Calculated properties

compound  symmetry  case  theory  E(+2/0) - E_VBM [eV]  E_CBM - E(+2/0) [eV]
tetragonal magnesium mercury cadmium selenide (MgHgCd₂Se₄)  No. 121  Hg-on-Cd antisite defect (Hg_Cd)  DD-RSH-CAM  0.09  2.01